[SevenNet-l3i5 (machine-learned potential)] LiBiF4 [I4_1/amd] (remark: without LO-TO splitting): maximum zone-center phonon frequency (no LO-TO splitting) = 415 1/cm
[DFT (PBEsol)] β-tellurium trioxide, -1% biaxial strain parallel to (0001) (remark: without LO-TO splitting): maximum zone-center phonon frequency (no LO-TO splitting) = 799 1/cm
[DFT (PBEsol)] ZnIn4N4S [R3m], +2% biaxial strain parallel to (0001) (remark: without LO-TO splitting): maximum zone-center phonon frequency (no LO-TO splitting) = 570 1/cm
[DFT (r2SCAN)] BaCdO2 [P3121], on the lattice of BaZnO2 (remark: without LO-TO splitting): maximum zone-center phonon frequency (no LO-TO splitting) = 682 1/cm